DFT results

Task: estimate the HSE result for magnesium replacing silicon complexed with oxygen replacing carbon (Mg<sub>Si</sub>–O<sub>C</sub>) in 4H-silicon carbide (P6<sub>3</sub>mc) (4H polytype, charge -1, spin 1/2, on the hexagonal site of C and the quasi-cubic site of Si, about Cs symmetry, nucleus: Si with 4 C at 1.89 to 1.90 Å, 2.7 Å from the atom with the most spin) (remark: the isotropic part lacks core polarization).
Answer: principal ²⁹Si hyperfine value (smallest in size) -35.6 MHz, principal ²⁹Si hyperfine value (middle in size) -36.4 MHz and principal ²⁹Si hyperfine value (largest in size) -40.8 MHz